{"formula": "Sr2Ni4SnSb3", "sg": "P-4m2", "case": "neutral Ni vacancy (site 2 of 3), 30-atom cell", "xc": "r2SCAN meta-GGA", "density of states within about 0.4 eV of the Fermi level [states/eV per atom]": 0.560}